Simulation summary

r²SCAN gives Ge on Al's site next to Zn on Al's site in wurtzite AlN [P63mc] (charge 0) a Bader charge of N (one atom 3.4 Å from the defect's centre) of -2.25 e, a Bader charge of Al (mean over 2 atoms 3.4 Å from the defect's centre) of 2.41 e, a Bader charge of Al (mean over 4 atoms 4.1 Å from the defect's centre) of 2.41 e and a Bader charge of Al (one atom 4.6 Å from the defect's centre) of 2.41 e. r²SCAN on r²SCAN+rVV10 geometries gives an N atom (in C8H25N4Ti; bonded to H, 2 C and Ti; donating an H bond to O) of reacted Ti(NMe2)4 (turned into C8H25N4Ti (with H from the slab, on O)) on β-Si3N4(0001) with 6.0 OH and 6.0 NH per nm² (coverage 0.67 per nm²) (remark: the surface is metastable, as it has a lower form; other products may be lower) a Bader charge of N (ground state) of -1.20 e, a Bader charge of N (with the core hole, counting its charge) of -1.20 e and an adsorbate's gain of Bader electrons with the core hole (which overstates the charge transfer) of 0.08.